When a neutral Ga monovacancy (V$_\text{Ga}$) in AlCu$_{2}$GaO$_{4}$ [#164] (32-site supercell, all Δμ = 0 relative to the elemental phases) is calculated with DFT-PBEsol, the formation energy E$_{f}$ is 6.77 eV. When neutral Ru on the Si site (Ru$_\text{Si}$) in inverse Heusler Mn$_{2}$RuSi [#216] (cell size N$_{atoms}$ = 32) is calculated with DFT-PBEsol (remark: doubtful), the mean radial shift ⟨Δr⟩ of the defect's first neighbours (negative if inward) is 0.059 Å and the greatest distance moved by any host atom is 0.089 Å.